First-principles data

[HSE06] monoclinic O2Zr, N_O-Ca_Zr associate, charge state +2, total spin 1/2, O site with CN = 3 (avg. O–Zr 2.09 Å), point group ≈ C1: summed spin population Σρ(Ca) = 0.00 electrons, summed spin population Σρ(N) = 0.65 electrons, summed spin population Σρ(O) = 0.33 electrons, summed spin population Σρ(Zr) = 0.02 electrons